{"formula": "zinc-blende GaAs", "sg": "F-43m", "case": "interstitial As, in its lowest form at each charge", "xc": "DD-r²SCAN", "ε(+1/0) − E_v [eV]": 0.88, "dε(+1/0)/dP, referenced to the VBM [meV/GPa]": -23, "∂(E_CBM − ε(+1/0))/∂P [meV/GPa]": 137}
{"formula": "alpha-quartz silica", "case": "interstitial O complexed with a H interstitial defect, spin state with total moment 1 μB for defect charge 0 and 0 μB for defect charge -1, metastable form of the defect at charge -1", "xc": "HSE", "ε(0/-1) − E_v [eV]": 2.96, "E_c − ε(0/-1) [eV]": 4.86}
{"formula": "cobalt interstitial in amorphous GeSe2", "case": "cell average, taking the minimum-energy configuration from each cell", "xc": "PBEsol on r²SCAN geometries", "remark": "not checked against measurements; a learned potential made the glass; the guest binds to a flaw of the glass in some cells; inside a band", "ε(+2/+1) − E_v [eV]": -0.35}
{"formula": "MgO", "sg": "Fm-3m", "case": "interstitial Fe", "xc": "HSE", "remark": "a lower state may be missing; less sure for a partly filled d or f shell; the host's gap may be too narrow; this method missed its lab check", "ε(+3/+2) − E_v [eV]": 1.21, "E_c − ε(+3/+2) [eV]": 5.33, "ε(+2/+1) − E_v [eV]": 3.49, "E_c − ε(+2/+1) [eV]": 3.05, "ε(+1/0) − E_v [eV]": 5.39, "E_c − ε(+1/0) [eV]": 1.15}
{"formula": "beta-silicon nitride", "case": "Rh interstitial defect, spin magnetic moments of 1 and 0 μB in charge states -2 and -3, respectively", "xc": "DD-r²SCAN", "remark": "one charge is never the lowest (negative U); the same atoms are lower as another defect", "ε(-2/-3) − E_v [eV]": 5.05, "E_c − ε(-2/-3) [eV]": 1.90}
{"formula": "4H-silicon carbide", "case": "Pd-on-Si substitution, Si(h) site, total magnetization 3 μ_B (q = -1) and 2 μ_B (q = -2)", "xc": "r²SCAN", "remark": "this method missed its lab check", "ε(-1/-2) − E_v [eV]": 2.22, "E_c − ε(-1/-2) [eV]": 0.38}
{"formula": "tetragonal ordered Ge0.25Si0.75", "sg": "P-4m2, #115", "case": "Nb-on-Ge substitution, ordered phase of the alloy", "xc": "G0W0@r²SCAN + r²SCAN relaxation energies", "remark": "less sure for a partly filled d or f shell; a charge may not be stable; not converged with the cell's size; not checked against measurements", "ε(+1/0) − E_v [eV]": 0.36}
{"formula": "argutite (germanium dioxide)", "case": "oxygen–germanium divacancy, ground-state structure at each charge state q", "xc": "DD-r²SCAN", "remark": "not checked against measurements", "ε(-1/-2) − E_v [eV]": 2.31, "dε(-1/-2)/dP, referenced to the VBM [meV/GPa]": 6, "∂(E_CBM − ε(-1/-2))/∂P [meV/GPa]": 46}